* In-Zn-O in the amorphous phase (In:Zn at. ratio 1:2), Zn atom (bonded to 3 O; to 4 O without the defect; 3.00 Å from the defect) at an O vacancy (charge +2; the missing O was bonded to 2 In and 2 Zn; nearest metals Zn at 2.3 Å, Zn at 2.3 Å, In at 2.7 Å, In at 3.0 Å and Zn at 3.0 Å): r²SCAN (remark: not checked against measurements; a learned potential made the glass; without the cell's charged background, about 0.2 eV higher per unit of positive charge; with the core hole its sign may differ) Zn 1s XPS binding energy shift (initial-state approximation) referenced to the mean of all Zn sites in the defect-free film 0.70 eV, defect-induced initial-state shift in the Zn 1s binding energy of the same atom 0.51 eV
* non-crystalline In–Ga–Zn oxide with [In]:[Ga]:[Zn] = 2:1:3, Zn atom (with a share of the trapped electrons; neighbours O at 2.00, 2.06 and 2.16 Å; nearest metal Ga at 2.45 Å; 2.4 Å from the defect) at an O vacancy holding one H (charge -1; as H on metal; the missing O was bonded to 2 In and 2 Zn; nearest metals In at 2.2 Å, In at 2.3 Å, Zn at 2.4 Å, Ga at 2.9 Å and Zn at 3.0 Å): r²SCAN (remark: not checked against measurements; a learned potential made the glass; it may ionize in a larger cell; metals trap two of the electrons, and in HSE06 such forms are almost never as stable as charge +1; without the cell's charged background, about 0.2 eV higher per unit of positive charge; with the core hole its sign may differ) Zn 1s XPS binding energy shift (initial-state approximation) referenced to the mean of all Zn sites in the defect-free film 0.76 eV, defect-induced initial-state shift in the Zn 1s binding energy of the same atom 0.44 eV
* amorphous In-Zn oxide (In:Zn = 1:3), Zn atom (bonded to 5 O; 3.32 Å from the defect) at an O vacancy holding one H (charge -1; as H on metal; the missing O was bonded to 1 In and 3 Zn; nearest metals In at 1.7 Å, Zn at 1.9 Å, Zn at 2.0 Å, Zn at 2.2 Å and Zn at 3.1 Å): r²SCAN (remark: not checked against measurements; a learned potential made the glass; it may ionize in a larger cell; metals trap two of the electrons, and in HSE06 such forms are almost never as stable as charge +1; without the cell's charged background, about 0.2 eV higher per unit of positive charge; with the core hole its sign may differ) Zn 1s XPS binding energy shift (initial-state approximation) referenced to the mean of all Zn sites in the defect-free film -0.07 eV, defect-induced initial-state shift in the Zn 1s binding energy of the same atom 0.01 eV
* Ga-Zn-O in the amorphous phase (Ga:Zn at. ratio 1:2), Zn atom (bonded to 4 O; 3.91 Å from the defect) at interstitial H (charge -1; as a hydroxyl; nearest metals Zn at 2.4 Å, Ga at 2.6 Å, Zn at 2.6 Å, Ga at 2.6 Å and Zn at 3.0 Å): r²SCAN (remark: not checked against measurements; a learned potential made the glass; metals trap two of the electrons, and in HSE06 such forms are almost never as stable as charge +1; without the cell's charged background, about 0.2 eV higher per unit of positive charge; with the core hole its sign may differ) Zn 1s XPS binding energy shift (initial-state approximation) referenced to the mean of all Zn sites in the defect-free film -0.33 eV, defect-induced initial-state shift in the Zn 1s binding energy of the same atom -0.30 eV
* Ga-Zn-O in the amorphous phase (Ga:Zn at. ratio 1:5), Zn atom (bonded to 4 O; 3.40 Å from the defect) at interstitial H (charge -1; as H on metal; nearest metals Zn at 1.7 Å, Ga at 1.8 Å, Zn at 2.2 Å, Zn at 3.0 Å and Zn at 3.1 Å): r²SCAN (remark: not checked against measurements; a learned potential made the glass; usually not the lowest form at this charge; without the cell's charged background, about 0.2 eV higher per unit of positive charge; with the core hole its sign may differ) Zn 1s XPS binding energy shift (initial-state approximation) referenced to the mean of all Zn sites in the defect-free film -0.05 eV, defect-induced initial-state shift in the Zn 1s binding energy of the same atom -0.08 eV
* In-Zn-O in the amorphous phase (In:Zn at. ratio 1:5), Zn atom (bonded to 4 O; 2.49 Å from the defect) at interstitial H (charge -1; as a hydroxyl; nearest metals Zn at 2.3 Å, Zn at 2.5 Å, Zn at 2.5 Å, Zn at 2.5 Å and In at 2.8 Å): r²SCAN (remark: not checked against measurements; a learned potential made the glass; it may ionize in a larger cell; metals trap two of the electrons, and in HSE06 such forms are almost never as stable as charge +1; includes a lasting rearrangement of the glass; without the cell's charged background, about 0.2 eV higher per unit of positive charge; with the core hole its sign may differ) Zn 1s XPS binding energy shift (initial-state approximation) referenced to the mean of all Zn sites in the defect-free film 0.07 eV, defect-induced initial-state shift in the Zn 1s binding energy of the same atom -0.16 eV
* Ga-Zn-O in the amorphous phase (Ga:Zn at. ratio 2:1), Zn atom (bonded to 4 O; 2.80 Å from the defect) at interstitial H (charge +1; as a hydroxyl; nearest metals Zn at 2.3 Å, Ga at 2.4 Å, Zn at 2.8 Å, Ga at 3.0 Å and Ga at 3.1 Å): r²SCAN (remark: not checked against measurements; a learned potential made the glass; without the cell's charged background, about 0.2 eV higher per unit of positive charge; with the core hole its sign may differ) Zn 1s XPS binding energy shift (initial-state approximation) referenced to the mean of all Zn sites in the defect-free film 0.01 eV, defect-induced initial-state shift in the Zn 1s binding energy of the same atom 0.03 eV
* non-crystalline In–Ga–Zn oxide with [In]:[Ga]:[Zn] = 1:3:6, Zn atom (bonded to 3 O; 3.34 Å from the defect) at an O vacancy with one H 2.9 Å away (charge -1; as H on metal; the missing O was bonded to 1 Ga and 2 Zn; the metals nearest to the vacant site are Ga at 1.5 Å, Zn at 1.7 Å, Zn at 1.8 Å, Zn at 2.7 Å and Ga at 3.3 Å): r²SCAN (remark: not checked against measurements; a learned potential made the glass; metals trap two of the electrons, and in HSE06 such forms are almost never as stable as charge +1; without the cell's charged background, about 0.2 eV higher per unit of positive charge; with the core hole its sign may differ) Zn 1s XPS binding energy shift (initial-state approximation) referenced to the mean of all Zn sites in the defect-free film 0.60 eV, defect-induced initial-state shift in the Zn 1s binding energy of the same atom -0.06 eV
* amorphous InGaZnO4, Zn atom (bonded to 4 O; 3.46 Å from the defect) at an O vacancy with one H 3.5 Å away (charge -1; as H on metal; the missing O was bonded to 3 In and 1 Ga; the metals nearest to the vacant site are In at 1.6 Å, In at 1.8 Å, In at 2.2 Å, Zn at 3.5 Å and Ga at 3.6 Å): r²SCAN (remark: not checked against measurements; a learned potential made the glass; metals trap two of the electrons, and in HSE06 such forms are almost never as stable as charge +1; without the cell's charged background, about 0.2 eV higher per unit of positive charge; with the core hole its sign may differ) Zn 1s XPS binding energy shift (initial-state approximation) referenced to the mean of all Zn sites in the defect-free film 0.09 eV, defect-induced initial-state shift in the Zn 1s binding energy of the same atom 0.08 eV
* non-crystalline In–Ga–Zn oxide with [In]:[Ga]:[Zn] = 5:1:6, Zn atom (bonded to 4 O; 2.70 Å from the defect) at interstitial H (charge -1; as a hydroxyl; nearest metals Zn at 2.2 Å, Zn at 2.4 Å, In at 2.5 Å, Zn at 2.7 Å and In at 2.7 Å): r²SCAN (remark: not checked against measurements; a learned potential made the glass; it may ionize in a larger cell; metals trap two of the electrons, and in HSE06 such forms are almost never as stable as charge +1; without the cell's charged background, about 0.2 eV higher per unit of positive charge; with the core hole its sign may differ) Zn 1s XPS binding energy shift (initial-state approximation) referenced to the mean of all Zn sites in the defect-free film 0.55 eV, defect-induced initial-state shift in the Zn 1s binding energy of the same atom 0.12 eV
* amorphous In-Ga-Zn oxide (In:Ga:Zn = 5:1:3), Zn atom (bonded to 4 O; 2.51 Å from the defect) at interstitial H (charge -1; as a hydroxyl; nearest metals Zn at 2.4 Å, Zn at 2.5 Å, In at 2.7 Å, In at 3.0 Å and Zn at 3.1 Å): r²SCAN (remark: not checked against measurements; a learned potential made the glass; it may ionize in a larger cell; metals trap two of the electrons, and in HSE06 such forms are almost never as stable as charge +1; without the cell's charged background, about 0.2 eV higher per unit of positive charge; with the core hole its sign may differ) Zn 1s XPS binding energy shift (initial-state approximation) referenced to the mean of all Zn sites in the defect-free film 0.60 eV, defect-induced initial-state shift in the Zn 1s binding energy of the same atom 0.40 eV
* amorphous In-Ga-Zn oxide (In:Ga:Zn = 2:1:2), Zn atom (bonded to 4 O; to 5 O without the defect; 3.99 Å from the defect) at an O vacancy holding two H (charge 0; as two H on metals; the missing O was bonded to 2 In and 1 Zn; nearest metals Zn at 2.0 Å, In at 2.1 Å, Zn at 2.9 Å, In at 3.1 Å and Zn at 3.4 Å): r²SCAN (remark: not checked against measurements; a learned potential made the glass; includes a lasting rearrangement of the glass; with the core hole its sign may differ) Zn 1s XPS binding energy shift (initial-state approximation) referenced to the mean of all Zn sites in the defect-free film -0.09 eV, defect-induced initial-state shift in the Zn 1s binding energy of the same atom 0.08 eV
* amorphous In-Zn oxide (In:Zn = 2:1), Zn atom (bonded to 4 O; 3.93 Å from the defect) at an O vacancy (charge +2; the missing O was bonded to 3 In; nearest metals In at 1.9 Å, In at 2.2 Å, In at 2.5 Å, In at 3.0 Å and In at 3.2 Å): r²SCAN (remark: not checked against measurements; a learned potential made the glass; without the cell's charged background, about 0.2 eV higher per unit of positive charge; with the core hole its sign may differ) Zn 1s XPS binding energy shift (initial-state approximation) referenced to the mean of all Zn sites in the defect-free film -0.04 eV, defect-induced initial-state shift in the Zn 1s binding energy of the same atom 0.09 eV
* non-crystalline In–Ga–Zn oxide with [In]:[Ga]:[Zn] = 1:1:2, Zn atom (bonded to 4 O; 3.52 Å from the defect) at an O vacancy holding one H (charge +1; as H on metal; the missing O was bonded to 1 Ga and 3 Zn; nearest metals Zn at 1.8 Å, Zn at 1.8 Å, Zn at 2.2 Å, Ga at 2.7 Å and Zn at 3.3 Å): r²SCAN (remark: not checked against measurements; a learned potential made the glass; without the cell's charged background, about 0.2 eV higher per unit of positive charge; with the core hole its sign may differ) Zn 1s XPS binding energy shift (initial-state approximation) referenced to the mean of all Zn sites in the defect-free film -0.05 eV, defect-induced initial-state shift in the Zn 1s binding energy of the same atom -0.07 eV